* the Σ3 (111)[1-10] symmetric tilt grain boundary in bcc Mo, pulled along its normal at 0 K with the lateral lattice held, 30-site bicrystal 4.5 Å across at its narrowest with boundaries 14 Å apart, 520 eV cutoff, strain counted from the clean bicrystal's length: r2SCAN distance between the Mo-Mo neighbours that the load stretches most (at the highest stress) 3.70 Å, radius of the largest void, to the nearest nucleus (at the highest stress) 2.5 Å, largest lateral slip between neighbouring atoms (at the highest stress) 0.3 Å